Formula & System & Functional & Remark & Result \\
\hline
In-Ga-O in the amorphous phase (In:Ga at. ratio 1:1) & O atom (of a hydroxyl; neighbours Ga at 1.95 Å (which has 5 O), In at 2.16 Å (5 O); H at 0.975 Å; 0.98 Å from the defect) at interstitial H (charge +1; as a hydroxyl; nearest metals Ga at 2.4 Å, Ga at 2.4 Å, In at 2.8 Å, In at 2.9 Å and Ga at 3.0 Å) & HSE06 ΔSCF on r2SCAN geometries & a learned potential made the glass; includes a lasting rearrangement of the glass; without the cell's charged background, about 0.2 eV higher per unit of positive charge & O 1s binding energy relative to the average for oxygen in the defect-free film 1.19 eV \\
ZnSe (F-43m) at 6.25% Na occupancy of the Zn site (1.4×10²¹ Na atoms per cm³) & periodically repeated neutral dopants, lattice constants fixed at the undoped r2SCAN values, no SOC & r2SCAN & not checked against measurements & number of mobile holes per impurity atom 1 \\